{"compound": "LiVS2", "space_group": "C2/m, monoclinic", "method": "r2SCAN meta-GGA", "formation energy with respect to competing phases [meV atom⁻¹]": -32}
{"compound": "TlCuO", "space_group": "I4/mmm, tetragonal", "method": "r2SCAN+U", "remark": "with spin-orbit coupling", "formation energy with respect to competing phases [meV atom⁻¹]": 44}
{"compound": "Zn9Ga4Te11", "space_group": "Pm, monoclinic", "method": "r2SCAN meta-GGA", "formation energy with respect to competing phases [meV atom⁻¹]": 21}
{"compound": "CaHf4TiCo4PtSb6", "space_group": "P3m1", "method": "r2SCAN meta-GGA", "formation energy with respect to competing phases [meV atom⁻¹]": 4}
{"compound": "TaWN", "space_group": "P4/nmm, tetragonal", "method": "r2SCAN meta-GGA", "remark": "with spin-orbit coupling", "formation energy with respect to competing phases [meV atom⁻¹]": 83}
{"compound": "Au3ScO6", "space_group": "C2/m, monoclinic", "method": "r2SCAN meta-GGA", "formation energy with respect to competing phases [meV atom⁻¹]": -19}
{"compound": "Fe3Ni", "space_group": "P4/mmm, tetragonal", "method": "r2SCAN meta-GGA", "formation energy with respect to competing phases [meV atom⁻¹]": 42, "E_coh [eV per atom]": 4.69, "total density of states (TDOS) at EF [per eV per atom]": 0.64}
{"compound": "(NO)(PF6)", "space_group": "I213, cubic", "method": "r2SCAN+rVV10", "formation energy with respect to competing phases [meV atom⁻¹]": -38}
{"compound": "TiMoRe2", "space_group": "R3m, rhombohedral", "method": "r2SCAN meta-GGA", "formation energy with respect to competing phases [meV atom⁻¹]": 27, "total density of states (TDOS) at EF [per eV per atom]": 0.43}
{"compound": "Ca3Cr2O8", "space_group": "C2/c, monoclinic", "method": "HSE06 hybrid DFT", "formation energy with respect to competing phases [meV atom⁻¹]": 24}
{"compound": "ordered Cs0.5Li0.5BeI1.5Br1.5", "space_group": "P1, triclinic", "method": "r2SCAN+rVV10", "formation energy with respect to competing phases [meV atom⁻¹]": 12}
{"compound": "ordered Ga0.75Al0.25Te0.25Se0.75", "space_group": "P3m1, trigonal", "method": "r2SCAN+D4", "formation energy with respect to competing phases [meV atom⁻¹]": 42}
{"compound": "AgScS2", "space_group": "Fd-3m, cubic", "method": "r2SCAN+rVV10", "formation energy with respect to competing phases [meV atom⁻¹]": 30}
{"compound": "Ba9Pb16Zr6Ti2O25Se2S14", "space_group": "Fmm2, orthorhombic", "method": "r2SCAN meta-GGA", "formation energy with respect to competing phases [meV atom⁻¹]": 13}
{"compound": "Bi6O6TeBr4", "space_group": "Amm2, orthorhombic", "method": "HSE06 hybrid DFT", "remark": "with spin-orbit coupling", "formation energy with respect to competing phases [meV atom⁻¹]": 42}
{"compound": "ordered CsCdIn0.5Al0.5Te3", "space_group": "C2/c, monoclinic", "method": "HSE06 hybrid DFT", "formation energy with respect to competing phases [meV atom⁻¹]": 4}